Computed values

hydroxylated α-cristobalite SiO2(101) with 4.9 single silanols per nm², reaction O-GaMe2* + NH3 → O-GaMe(NH2)* + CH4 (co-reactant's ligand exchange; following O-H* + GaMe3 → O-GaMe2* + CH4; the grafted Ga is bonded to one O and one OH of the surface), 1.63 nm² surface cell; RPBE//r2SCAN+rVV10 (remark: r2SCAN+rVV10 missed its lab check on barriers); E_a (relative to the adsorbed state) 1.42 eV; transition-state energy relative to the separated reactants 0.68 eV; reverse activation energy from the adsorbed products 1.07 eV